Within r2SCAN+U, cubic Ca2Fe2O7 [Fd-3m, no. 227] is found to have a maximum atomic magnetic moment μ_max of 3.03 Bohr magnetons, a saturation magnetic polarisation Js of 0.57 T, an abs(P(EF)) of 100 % and an energetic preference for ferromagnetism over the lowest-lying alternative ordering of 25 meV per magnetic atom. Within r2SCAN+rVV10, trigonal Sc2S [P-3m1, no. 164] is found to have a maximum atomic magnetic moment μ_max of 0.27 Bohr magnetons, a saturation magnetic polarisation Js of 0.00 T, an abs(P(EF)) of 0.00 % and an energetic preference for ferromagnetism over the lowest-lying alternative ordering of -15 meV per magnetic atom. Within DFT (r2SCAN), tetragonal Ti2VSi2 [P4/mbm, no. 127] (remark: the magnetic order is undecided) is found to have a maximum atomic magnetic moment μ_max of 0.59 Bohr magnetons, a saturation magnetic polarisation Js of 0.00 T, an abs(P(EF)) of 0.00 % and an energetic preference for ferromagnetism over the lowest-lying alternative ordering of -3 meV per magnetic atom. rhombohedral Sc3MoO6 [R-3, no. 148] was studied in DFT (r2SCAN), where its maximum atomic magnetic moment μ_max equals 1.64 Bohr magnetons, its saturation magnetic polarisation Js equals 0.00 T and its energetic preference for ferromagnetism over the lowest-lying alternative ordering equals -7 meV per magnetic atom. rhombohedral VZn6 [R-3, no. 148] was studied in r2SCAN+rVV10, where its maximum atomic magnetic moment μ_max equals 2.23 Bohr magnetons, its saturation magnetic polarisation Js equals 0.00 T, its abs(P(EF)) equals 0.00 % and its energetic preference for ferromagnetism over the lowest-lying alternative ordering equals -6 meV per magnetic atom. Within DFT (r2SCAN), ScTi2N2 [P-3m1] is found to have a maximum atomic magnetic moment μ_max of 0.29 Bohr magnetons, a saturation magnetic polarisation Js of 0.00 T, an abs(P(EF)) of 0.00 % and an energetic preference for ferromagnetism over the lowest-lying alternative ordering of -7.5 meV per magnetic atom. Within PBE0, triclinic Ba3La8BiF32 [P1, no. 1] (remark: the magnetic order is undecided) is found to have a maximum atomic magnetic moment μ_max of 0.18 Bohr magnetons and a saturation magnetic polarisation Js of 0.02 T. monoclinic Mg3Ti9O20 [Cm, no. 8] was studied in DFT (r2SCAN), where its maximum atomic magnetic moment μ_max equals 0.41 Bohr magnetons, its saturation magnetic polarisation Js equals 0.06 T and its abs(P(EF)) equals 98 %. tetragonal CoGa2 [P4/mmm, no. 123] was studied in DFT (r2SCAN) (remark: the magnetic order is undecided), where its maximum atomic magnetic moment μ_max equals 0.07 Bohr magnetons, its saturation magnetic polarisation Js equals 0.02 T, its abs(P(EF)) equals 4 % and its energetic preference for ferromagnetism over the lowest-lying alternative ordering equals 0.0 meV per magnetic atom. Bi11In20MoSe48 [P1] was studied in r2SCAN+rVV10 (remark: the magnetic order is undecided), where its maximum atomic magnetic moment μ_max equals 2.08 Bohr magnetons, its saturation magnetic polarisation Js equals 0.02 T and its energetic preference for ferromagnetism over the lowest-lying alternative ordering equals -1 meV per magnetic atom. monoclinic Ba2V3O9 [Cc, no. 9] was studied in r2SCAN+U, where its maximum atomic magnetic moment μ_max equals 0.71 Bohr magnetons, its saturation magnetic polarisation Js equals 0.00 T and its energetic preference for ferromagnetism over the lowest-lying alternative ordering equals -3 meV per magnetic atom. tetragonal Hg24Zn7RhSe32 [I-42m, no. 121] was studied in r2SCAN+rVV10, where its maximum atomic magnetic moment μ_max equals 1.45 Bohr magnetons, its saturation magnetic polarisation Js equals 0.00 T, its abs(P(EF)) equals 0.00 % and its energetic preference for ferromagnetism over the lowest-lying alternative ordering equals -14 meV per magnetic atom.